According to PBEsol on rescaled r2SCAN geometries (VASP), interstitial Na atom at an intrinsic stacking fault (ISF) on (111) in carborundum [F4̄3m, no. 216] (charge state +1, relative to its most stable bulk site on the lower-energy side of the polar fault) (remark: not checked against measurements; uncertain by about 0.01 eV from the potential step across the fault) has a site energy (1.2 Å from the fault's middle towards the cation face, beside 3 C and 3 Si) of -1.249 eV.
According to r2SCAN (VASP), substitutional Tl solute on the Ga site at a coherent (111) twin boundary in gallium monoarsenide [F4̄3m, no. 216] (rotational twin, 0 charge state, energy at its bulk site set to zero) (remark: not checked against measurements) has a site energy (1.2 Å from the fault's middle towards the anion face, in hexagonal stacking) of -0.035 eV, a site energy (2.0 Å from the fault's middle towards the cation face, in cubic stacking) of -0.005 eV, a site energy (4.5 Å from the fault's middle towards the anion face, in cubic stacking) of 0.004 eV and a site energy (5.3 Å from the fault's middle towards the cation face, in cubic stacking) of 0.000 eV.
According to HSE06 on r2SCAN geometries (VASP), Sb_Ge at the (0001) I3 (T2) stacking fault in germanium [P6₃/mmc, no. 194] (charge q = +1, vs. the same site in the bulk crystal) (remark: not checked against measurements) has a site energy (1.2 Å from the fault's middle, in hexagonal stacking) of 0.007 eV and a site energy (2.1 Å from the fault's middle, in cubic stacking) of 0.030 eV.